DFT results

When F at the Σ11 (113)[1-10] symmetric tilt grain boundary in fcc Rh (1.19 solute atoms per nm²) is calculated with r²SCAN (remark: this method missed its lab check), the minimum segregation energy over all sites, relative to the most stable bulk Rh site (negative if bound) is -0.81 eV.